Q: What does DFT (r2SCAN) give for Si at the coincidence interface of Cu(111) with Ta-terminated rock-salt TaN(111) (one solute atom per 0.72 nm², matched at 13:9 surface cells, rotated by 13.9°, TaN strained by -2.3% and -2.3%) (remark: this method missed its lab check; an idealized interface, with no sites tried inside the TaN; the partner has distorted; the conductor would break within itself first)?
A: The ΔW_sep per solute atom (Rice-Wang), solute on the Cu fracture surface, negative for embrittlement is 0.15 eV and the change in work of separation per area for cleavage that leaves the solute on copper is 0.03 J/m2.

Task: estimate the RPBE result for Ti solute atom at the [1-10]-axis Σ11 symmetric tilt CSL boundary on the (332) plane of fcc Al (area per solute atom of 1.12 nm²) (remark: only its sign in r2SCAN was checked against measurements; may depend on the cell's size).
Answer: Rice-Wang change in work of separation per solute atom, solute at its most stable site on either fracture surface (negative if embrittling) 0.16 eV